At the detailed balance with unit sticking on RPBE//rev-vdW-DF2 level, MoOCl4 on the (110) surface of molybdenum (remark: the same calculation in rev-vdW-DF2 missed its lab check on binding energies; some starts fell apart, so it may be short-lived) shows a log10 k_des(200 °C) in s⁻¹ of -23.3, a log10 k_des(300 °C) in s⁻¹ of -16.2 and a log10 k_des(400 °C) in s⁻¹ of -11.3.
According to r2SCAN+rVV10, amorphous SiO2 with 4.1 F per nm², with adsorbed RuO4 (associative (non-dissociative) adsorption at 0.69 nm⁻²) (remark: one small patch, and a learned potential made the glass; the surface is metastable, as it has a lower form) has a surface deformation energy of 0.01 eV, a deformation energy of the adsorbate of 0.00 eV, an adsorbate-surface interaction energy E_int at the adsorbed geometry of -0.52 eV, a nonlocal dispersion component of E_ads of -0.31 eV, a change in vibrational zero-point energy (ZPE) due to adsorption of 0.02 eV and a maximum harmonic frequency of the adsorbate of 986 cm-1.
At the HSE06 on r2SCAN geometries level, an O atom (bonded to 2 In and 1 Ga; 3.40 Å from the defect) at an O vacancy holding one H (charge +1; as H on metal; the missing O was bonded to 3 In and 1 Zn; nearest metals Zn at 1.8 Å, In at 2.1 Å, In at 2.4 Å, In at 2.5 Å and Ga at 3.6 Å) in InGaZnO4 in the amorphous phase (remark: such values missed their lab check; a learned potential made the glass) shows a ¹⁷O quadrupole coupling constant (C_Q) of 5.38 MHz.
According to r2SCAN molecular dynamics, the C PKA in SiC (No. 216) (27.1 eV PKA bonded to 4 Si, 184-atom supercell, 0 K, recoil along [0.75 0.4 1], 54° from the direction to a bonded neighbor, impact parameter 1.0 Å relative to the C atom 2.9 Å ahead, single trajectory) has a distance between the recoiling atom and its original site 23.74 fs into the recoil of 3.36 Å, a distance between the recoiling atom and its original site 36.39 fs into the recoil of 4.28 Å, a distance between the recoiling atom and its original site 55.94 fs into the recoil of 4.82 Å, a distance between the recoiling atom and its original site 82.42 fs into the recoil of 4.80 Å, a distance between the recoiling atom and its original site 121.81 fs into the recoil of 5.09 Å and a distance between the recoiling atom and its original site 181.83 fs into the recoil of 5.80 Å.
According to PBEsol ΔSCF on r2SCAN+rVV10 geometries, a C atom (in CH3; bonded to 3 H, and to Al of the surface) of reacted AlMe3 (split into C2H6Al (on Al and O) and CH3 (on Al)) on bare amorphous Al2O3 substrate (adsorbate coverage of 0.90 per nm²) (remark: its lab check passed, but had no case like this; one small patch, and a learned potential made the glass; other products may be lower) has a C 1s binding energy (referenced to the vacuum level of the adsorbate-free surface, calibrated to one measured line) of 288.87 eV.
According to ωB97M-V//ωB97X-D3(BJ), gaseous MnO3 (name: manganese trioxide) has an anion energy change on optimisation from the neutral molecule's geometry of -0.06 eV.
At the LAK on r2SCAN geometries level, a Zn atom (bonded to 4 O; 3.99 Å from the defect) at interstitial H (charge -1; as a hydroxyl; nearest metals Zn at 2.4 Å, Zn at 2.5 Å, In at 2.7 Å, Zn at 2.8 Å and Zn at 3.3 Å) in amorphous In-Ga-Zn oxide (In:Ga:Zn = 1:1:2) (remark: such values missed their lab check; a learned potential made the glass; metals trap two of the electrons, and in HSE06 such forms are almost never as stable as charge +1; includes a lasting rearrangement of the glass) shows a ⁶⁷Zn quadrupole coupling C_Q (eQV_zz/h) of 18.6 MHz.
According to rev-vdW-DF2//r2SCAN+rVV10, trisilylamine adsorbed on fluorinated monoclinic HfO2(001), with 7.6 bridging F per nm² (coverage 0.95 per nm², intact) (remark: not checked against measurements; one of several forms of this termination; the surface is metastable, as it has a lower form; at best metastable, as a reacted form is lower in r2SCAN+rVV10) has an adsorption energy (negative if bound) of -0.81 eV.
According to harmonic transition-state theory on optB88-vdW//rev-vdW-DF2, the fragmentation of surface-bound Rh(cyclo[CCHCHCHCH])(cod) into Rh(cod) and cyclo[CCHCHCHCH] adsorbates on rhodium (111) (cod: 1,5-cyclooctadiene) (remark: the same calculation in rev-vdW-DF2 missed its lab check on barriers) has a 200 °C forward rate constant, log10(k/s⁻¹) of 6.2, a 300 °C forward rate constant, log10(k/s⁻¹) of 7.4, a 400 °C forward rate constant, log10(k/s⁻¹) of 8.3 and a log10 of the backward rate constant in site⁻¹ s⁻¹ at 300 °C and unit coverages of 11.4.
At the HSE06 ΔSCF on r2SCAN+rVV10 geometries level, a surface Si atom (bonded to H and 2 Si, and to C of the adsorbate; 0.1 Å above the adsorbate-free surface's top heavy atom) beside reacted CF3COOH (inserted into a surface Si-Si bond) on Si(100)-(2×1) with two H atoms per dimer, one at each end (adsorbate coverage of 0.85 per nm²) (remark: other products may be lower) shows a Si 2p3/2 binding energy (referenced to the vacuum level of the adsorbate-free surface, calibrated to one measured line) of 104.55 eV and a Si 2p3/2 CLS relative to the substrate component of 0.64 eV.
According to PBE0-D3(BJ)//ωB97X-D3(BJ), the gas-phase ion-pair formation e⁻ + nOctSH → CH3CH2CH2CH2CH2CH2CH2CHSH⁺ + H⁻ + e⁻ (parent molecule: 1-octanethiol) (remark: not checked against measurements) has a thermochemical onset at 0 K of 9.88 eV.
At the r2SCAN+rVV10//rev-vdW-DF2 level, the reaction Ir(acac)(CO)2* → Ir(acac)(CO)* + CO* on Si-terminated IrSi(011) (axes b < a < c) (acac: acetylacetonate) (remark: the same calculation in rev-vdW-DF2 missed its lab check; the saddle has no imaginary mode on a rigid slab) shows a transition-state energy relative to the adsorbed reactant of 0.63 eV and a transition-state energy referenced to the vapor-phase reactant of -2.72 eV.